r2SCAN run on uncovered Cu(110) substrate, recoil ejection of Cu from the surface, kick along the outward normal to the Cu atom, which has 11 Cu-Cu bonds to the surface and lies 1.14 Å below the highest atom, 0.72 nm² cell at 0 K (remark: this method missed its lab check on differences between elements' cohesive energies) finished: frozen-atom removal energy (to take neutral Cu far away with every atom frozen) = 4.96 eV